First-principles data

| compound | case | functional | remark | result |
|---|---|---|---|---|
| fluorinated bixbyite In<sub>2</sub>O<sub>3</sub> (111) surface, 3.4 bridging fluorine atoms per nm², after replacing 0.6 O per nm² by 2 F each | reaction O(surface) + F2(g) → 2 F(surface) + 1/2 O2(g), 1.78 nm² cell | HSE06//r²SCAN+rVV10 | not checked against measurements | mean reaction energy (from zero up to this coverage) -4.50 eV |
| Si(001)-(2×1) with all other surface sites capped by Cl | reaction SiCl2(g) → SiCl2* (addition to dangling bonds; the Si atom bridges the two sites) at the two atoms of one dimer (bare Ge and bare Ge), 2.36 nm² cell | HSE06-D3(BJ)//r²SCAN+rVV10 | not checked against measurements | reaction energy (from the separated reactants to the product) -2.27 eV |
| amorphous In-Ga-Zn-O (In:Ga:Zn = 4:2:3) | O atom (bonded to 1 In, 1 Ga and 1 Zn; 1.50 Å from the defect) at an O vacancy holding two H (charge +2; as one H on metal and a hydroxyl; the missing O was bonded to 2 In and 2 Ga; nearest metals Ga at 1.8 Å, Ga at 2.2 Å, In at 2.4 Å, In at 2.5 Å and Zn at 3.5 Å) | HSE06 on r²SCAN geometries | such values missed their lab check; a learned potential made the glass | quadrupole coupling C_Q of ¹⁷O 4.10 MHz |
| non-crystalline InGaZnO<sub>4</sub> formed by cooling at 3 kelvin per picosecond | In atom (bonded to 6 O at 2.01 to 2.29 Å), defect-free, quenched sample 8 | r2SCAN | such values missed their lab check, which had only other elements; a learned potential made the glass | quadrupole coupling C_Q of ¹¹⁵In -306 MHz; field-gradient asymmetry η 0.20 |
| non-crystalline Ta<sub>2</sub>O<sub>5</sub> | reaction Ta-O + H2O → Ta-OH + H-O of one molecule with one Ta-O bond, at one 2.06 Å bond picked for a low transition state, with the attacked Ta bonded to 5 O, and the leaving O to 2 Ta at an angle of 139° to the bond | rev-vdW-DF2 on r²SCAN+rVV10 geometries | not checked against measurements; a learned potential made the glass; other bonds change too; the search is unsure in glasses with a metal | energy of the molecule beside the bond before it reacts (relative to the free gas and the empty glass) -0.64 eV |
| isolated neutral Ar–Bi atom pair | lowest electronic state found, classical scattering by the repulsive part of the potential, by centre-of-mass energy | scalar-relativistic Hartree-Fock | not checked against measurements | momentum-transfer cross section (at 100 eV) 5.18 Å²; momentum-transfer cross section (at 300 eV) 3.07 Å²; momentum-transfer cross section (at 1000 eV) 1.60 Å²; momentum-transfer cross section (at 3000 eV) 0.813 Å² |
| EtSH adsorbed on α-cristobalite SiO2(101) with 4.9 F per nm² | coverage 0.61 per nm², intact | ωB97M-V//r²SCAN+rVV10 | not checked against measurements | adsorption energy (negative if bound) -0.39 eV |
| decomposition of adsorbed CCCCC to adsorbed CCC and adsorbed C2 on the Rh(111) surface | - | harmonic transition-state theory on r²SCAN+rVV10//rev-vdW-DF2 | the same calculation in rev-vdW-DF2 missed its lab check on barriers; the slab's lower magnetic state isn't used | log10 of the forward rate constant in s⁻¹ (200 °C) -3.5; log10 of the forward rate constant in s⁻¹ (300 °C) -0.7; log10 of the forward rate constant in s⁻¹ (400 °C) 1.3; log10 of the backward rate constant in s⁻¹ (300 °C, per site at unit coverages) 0.3 |